Simulation summary

Formula  Symmetry  Case  Functional  Total spin moment ms of the cell [μB]  Highest spin magnetic moment among all atomic sites [μB]
rhombohedral In2YRbI6  R3, rhombohedral  neutral Y interstitial, 30-atom cell  DFT (LDA)  0.990  0.293
tetragonal MoZrO4  I41/amd, tetragonal  vanadium incorporated on the Zr sublattice, 1 in 4  r2SCAN+rVV10  9  1.605
NaGaBr4  Pnma  neutral Br vacancy (site 2 of 3), 24-atom cell  TM  1  0.316
trigonal NaKCsP  P-3m1, trigonal  neutral vacancy on the K sublattice, 32-atom cell  DFT (r2SCAN)  1  0.237